According to DFT (LDA), a 2D slab of Janus PtSSe (3 layers) (remark: doubtful) has a density of states within about 0.2 eV of the Fermi level of 0.156 states/eV per atom.
At the PBE0@PBE level, a (10-10)-oriented AlInO3 surface (P63/mmc) (8.5 Å film) shows an electron affinity of 3.64 eV.
According to DFT-PBE, NbTaScLuO8 (P2) has a formation energy of -3.14 eV per atom.
At the PET-OMat-S (machine-learned potential) level, Se on the Te site in 1T-chromium ditelluride (1 in 18) (remark: doubtful: it includes the strain energy of another functional's geometry) shows a substitution energy of -0.34 eV.